Simulation summary

With PBEsol, we obtain for NiAgCu2 in R3m (remark: without LO-TO splitting) an ω_max(Γ) of 269 1/cm.
With PBEsol, we obtain for Au17FeTi9 in I4mm a near-Fermi-level density of states (DOS, window half-width ≈ 0.4 eV) of 0.541 states/eV per atom.
With GW (G0W0@r2SCAN), we obtain for Rb2GeClI2Br in Immm a theoretical bandgap energy of 2.30 eV.
Calculations on a neutral cadmium-on-aluminum antisite (Cd_Al) (site 1 of 2) in SnAl2CdO6 in R3 (simulation box of 40 atoms) with r²SCAN yield a total magnetization of the cell of 1 μ_B and a maximum local spin moment of 0.126 μ_B.
With r2SCAN+SOC, we obtain for Sn substituting for Ga in V6PtGa in Pm-3 (1 in 4) a near-Fermi-level density of states (DOS, window half-width ≈ 0.4 eV) of 1.111 states/eV per atom.
Calculations on MoY6O12 in R-3 with PBEsol yield a formation enthalpy of -3.36 eV per atom.
With SevenNet-0 (machine-learned potential), we obtain for nickel on the aluminum site (Ni_Al) (site 1 of 2) in Al3Pt12W in P4/mmm (substitution level 1/6) a substitution energy E_sub of 2.55 eV.
Calculations on a neutral V vacancy (6-fold site) in TaV2 in P63/mmc (36-atom cell, Ta-rich) with r²SCAN yield an energy of formation of 2.66 eV.